Calculated properties

| compound | case | theory | remark | ⁶⁷Zn C_Q [MHz] | asymmetry parameter of the nuclear quadrupole interaction |
|---|---|---|---|---|---|
| amorphous mixed oxide of indium, gallium and zinc in the atomic proportions 1:3:2 | Zn atom (neighbours O at 1.98, 1.99 and 2.13 Å; H at 1.63 Å; nearest metal Ga at 2.97 Å; 1.63 Å from the defect) at interstitial H (charge -1; as H on metal; nearest metals Zn at 1.6 Å, Ga at 1.8 Å, Zn at 2.8 Å, Zn at 2.9 Å and Ga at 2.9 Å) | r2SCAN | such values missed their lab check; a learned potential made the glass; usually not the lowest form at this charge | 21.8 | 0.27 |